With PBEsol + Boltzmann transport with a constant relaxation time, we obtain for LiMgAuSn (F-43m, no. 216) (structure optimized with r2SCAN) (remark: the same calculation in r2SCAN missed its lab check on Hall coefficients for a constant mean free path; the lattice has imaginary phonons at 295 K in one or more functionals) a 295 K ordinary Hall coeff. (low field, − for electrons, + for holes) of 7.23 ×10⁻¹⁰ m³/C.
Calculations on MgNi<sub>6</sub>Ge<sub>6</sub> (P6/mmm, no. 191) (structure optimized with r2SCAN) with LAK + Boltzmann transport with a constant relaxation time (remark: the same calculation in r2SCAN missed its lab check on Hall coefficients for a constant mean free path; so anisotropic that a polycrystal's value can lie far from the mean) yield an ordinary Hall coefficient R<sub>0</sub> at 295 K in a weak field parallel to a (negative for electron-like carriers) of -1.74 ×10⁻¹⁰ m³/C, a low-field ordinary Hall coefficient R<sub>H</sub> at 295 K for B ∥ c of -2.68 ×10⁻¹⁰ m³/C and an orientationally averaged weak-field ordinary Hall coefficient at 295 K of -2.06 ×10⁻¹⁰ m³/C.
Calculations on Ni3Pb2S2 (R-3m) (r2SCAN structure) with r2SCAN+SOC + Boltzmann transport with a constant relaxation time (remark: the same calculation in r2SCAN missed its lab check on Hall coefficients for a constant mean free path) yield an ordinary Hall coefficient R<sub>0</sub> at 295 K in a weak field parallel to a (negative for electron-like carriers) of -19.0 ×10⁻¹⁰ m³/C, a low-field ordinary Hall coefficient R<sub>H</sub> at 295 K for B ∥ c of -24.6 ×10⁻¹⁰ m³/C and an orientationally averaged weak-field ordinary Hall coefficient at 295 K of -20.9 ×10⁻¹⁰ m³/C.
Calculations on Y3Pd2 (R-3) (r2SCAN structure) with LAK + Boltzmann transport with a constant mean free path (remark: the same calculation in r2SCAN missed its lab check; a lower, magnetic state may exist) yield an ordinary Hall coefficient R<sub>0</sub> at 295 K in a weak field parallel to a (negative for electron-like carriers) of 0.148 ×10⁻¹⁰ m³/C, a low-field ordinary Hall coefficient R<sub>H</sub> at 295 K for B ∥ c of -2.07 ×10⁻¹⁰ m³/C and an orientationally averaged weak-field ordinary Hall coefficient at 295 K of -0.592 ×10⁻¹⁰ m³/C.
Calculations on 1T-PtTe<sub>2</sub> (structure optimized with r2SCAN) with PBEsol + Boltzmann transport with a constant mean free path (remark: the same calculation in r2SCAN missed its lab check; without dispersion, so weakly bound layers or chains may lie too far apart) yield an ordinary Hall coefficient R<sub>0</sub> at 295 K in a weak field parallel to a (negative for electron-like carriers) of -9.00 ×10⁻¹⁰ m³/C, a low-field ordinary Hall coefficient R<sub>H</sub> at 295 K for B ∥ c of -7.38 ×10⁻¹⁰ m³/C and an orientationally averaged weak-field ordinary Hall coefficient at 295 K of -8.46 ×10⁻¹⁰ m³/C.
Calculations on RbIn<sub>4</sub> (I4/mmm, no. 139) (structure optimized with r2SCAN) with PBEsol + Boltzmann transport with a constant relaxation time (remark: the same calculation in r2SCAN missed its lab check on Hall coefficients for a constant mean free path; a component's sign depends on the scattering that is assumed; so anisotropic that a polycrystal's value can lie far from the mean) yield an ordinary Hall coefficient R<sub>0</sub> at 295 K in a weak field parallel to a (negative for electron-like carriers) of 2.55 ×10⁻¹⁰ m³/C, a low-field ordinary Hall coefficient R<sub>H</sub> at 295 K for B ∥ c of 1.42 ×10⁻¹⁰ m³/C and an orientationally averaged weak-field ordinary Hall coefficient at 295 K of 2.17 ×10⁻¹⁰ m³/C.
With HSE06 + Boltzmann transport with a constant relaxation time, we obtain for HfCuSiAs (P4/nmm, no. 129) (structure optimized with r2SCAN) (remark: the same calculation in r2SCAN missed its lab check on Hall coefficients for a constant mean free path; a component's sign depends on the scattering that is assumed; so anisotropic that a polycrystal's value can lie far from the mean) an ordinary Hall coefficient R<sub>0</sub> at 295 K in a weak field parallel to a (negative for electron-like carriers) of -3.57 ×10⁻¹⁰ m³/C, a low-field ordinary Hall coefficient R<sub>H</sub> at 295 K for B ∥ c of 4.54 ×10⁻¹⁰ m³/C and an orientationally averaged weak-field ordinary Hall coefficient at 295 K of -0.868 ×10⁻¹⁰ m³/C.
Calculations on ScAgSn (P-62m, no. 189) (structure optimized with r2SCAN) with r2SCAN + Boltzmann transport with a constant mean free path (remark: this method missed its lab check; the bands' parts of the mean Hall coefficient nearly cancel, so unequal scattering could change even its sign; so anisotropic that a polycrystal's value can lie far from the mean) yield an ordinary Hall coefficient R<sub>0</sub> at 295 K in a weak field parallel to a (negative for electron-like carriers) of -19.8 ×10⁻¹⁰ m³/C, a low-field ordinary Hall coefficient R<sub>H</sub> at 295 K for B ∥ c of 47.4 ×10⁻¹⁰ m³/C and an orientationally averaged weak-field ordinary Hall coefficient at 295 K of 2.63 ×10⁻¹⁰ m³/C.
Calculations on Ti<sub>3</sub>Rh<sub>2</sub>In<sub>3</sub> (P-62m, no. 189) (structure optimized with r2SCAN) with r2SCAN + Boltzmann transport with a constant relaxation time (remark: this method missed its lab check on Hall coefficients for a constant mean free path; a component's sign depends on the scattering that is assumed; so anisotropic that a polycrystal's value can lie far from the mean) yield an ordinary Hall coefficient R<sub>0</sub> at 295 K in a weak field parallel to a (negative for electron-like carriers) of 1.14 ×10⁻¹⁰ m³/C, a low-field ordinary Hall coefficient R<sub>H</sub> at 295 K for B ∥ c of -10.0 ×10⁻¹⁰ m³/C and an orientationally averaged weak-field ordinary Hall coefficient at 295 K of -2.57 ×10⁻¹⁰ m³/C.
Calculations on MoNiP8 (P-31c) (r2SCAN structure) with PBEsol + Boltzmann transport with a constant relaxation time (remark: the same calculation in r2SCAN missed its lab check on Hall coefficients for a constant mean free path; the mean Hall coefficient's sign depends on the scattering that is assumed) yield an ordinary Hall coefficient R<sub>0</sub> at 295 K in a weak field parallel to a (negative for electron-like carriers) of -29.5 ×10⁻¹⁰ m³/C, a low-field ordinary Hall coefficient R<sub>H</sub> at 295 K for B ∥ c of -26.6 ×10⁻¹⁰ m³/C and an orientationally averaged weak-field ordinary Hall coefficient at 295 K of -28.5 ×10⁻¹⁰ m³/C.
Calculations on CsCl-type YCd with r2SCAN + Boltzmann transport with electron-phonon scattering (remark: this method missed its lab check on Hall coefficients for a constant mean free path) yield a 295 K ordinary Hall coeff. (low field, − for electrons, + for holes) of 0.541 ×10⁻¹⁰ m³/C and a lattice-scattering-limited Hall mobility at 295 K of 1.9 cm²/Vs.
Calculations on RhIn<sub>3</sub> (P4<sub>2</sub>/mnm, no. 136) (structure optimized with r2SCAN) with PBEsol + Boltzmann transport with a constant mean free path (remark: the same calculation in r2SCAN missed its lab check; a component's sign depends on the scattering that is assumed) yield an ordinary Hall coefficient R<sub>0</sub> at 295 K in a weak field parallel to a (negative for electron-like carriers) of 4.99 ×10⁻¹⁰ m³/C, a low-field ordinary Hall coefficient R<sub>H</sub> at 295 K for B ∥ c of -20.1 ×10⁻¹⁰ m³/C and an orientationally averaged weak-field ordinary Hall coefficient at 295 K of -3.37 ×10⁻¹⁰ m³/C.
Calculations on ScRuSi (P-62m, no. 189) (structure optimized with r2SCAN) with PBEsol + Boltzmann transport with a constant relaxation time (remark: the same calculation in r2SCAN missed its lab check on Hall coefficients for a constant mean free path; the mean Hall coefficient's sign depends on the scattering that is assumed; so anisotropic that a polycrystal's value can lie far from the mean) yield an ordinary Hall coefficient R<sub>0</sub> at 295 K in a weak field parallel to a (negative for electron-like carriers) of 6.95 ×10⁻¹⁰ m³/C, a low-field ordinary Hall coefficient R<sub>H</sub> at 295 K for B ∥ c of 5.74 ×10⁻¹⁰ m³/C and an orientationally averaged weak-field ordinary Hall coefficient at 295 K of 6.54 ×10⁻¹⁰ m³/C.
With LAK + Boltzmann transport with a constant relaxation time, we obtain for Hf6PtAl2 (P-62m) (r2SCAN structure) (remark: the same calculation in r2SCAN missed its lab check on Hall coefficients for a constant mean free path; so anisotropic that a polycrystal's value can lie far from the mean) an ordinary Hall coefficient R<sub>0</sub> at 295 K in a weak field parallel to a (negative for electron-like carriers) of -3.04 ×10⁻¹⁰ m³/C, a low-field ordinary Hall coefficient R<sub>H</sub> at 295 K for B ∥ c of 14.7 ×10⁻¹⁰ m³/C and an orientationally averaged weak-field ordinary Hall coefficient at 295 K of 2.86 ×10⁻¹⁰ m³/C.
Calculations on Mo6SbS8 (R-3) (r2SCAN structure) with r2SCAN + Boltzmann transport with a constant relaxation time (remark: this method missed its lab check on Hall coefficients for a constant mean free path; a component's sign depends on the scattering that is assumed; so anisotropic that a polycrystal's value can lie far from the mean) yield an ordinary Hall coefficient R<sub>0</sub> at 295 K in a weak field parallel to a (negative for electron-like carriers) of 0.902 ×10⁻¹⁰ m³/C, a low-field ordinary Hall coefficient R<sub>H</sub> at 295 K for B ∥ c of -1.17 ×10⁻¹⁰ m³/C and an orientationally averaged weak-field ordinary Hall coefficient at 295 K of 0.213 ×10⁻¹⁰ m³/C.
Calculations on Mg<sub>3</sub>Ir (P6<sub>3</sub>/mmc, no. 194) (structure optimized with r2SCAN) with PBEsol + Boltzmann transport with a constant relaxation time (remark: the same calculation in r2SCAN missed its lab check on Hall coefficients for a constant mean free path) yield an ordinary Hall coefficient R<sub>0</sub> at 295 K in a weak field parallel to a (negative for electron-like carriers) of 2.05 ×10⁻¹⁰ m³/C, a low-field ordinary Hall coefficient R<sub>H</sub> at 295 K for B ∥ c of 4.11 ×10⁻¹⁰ m³/C and an orientationally averaged weak-field ordinary Hall coefficient at 295 K of 2.74 ×10⁻¹⁰ m³/C.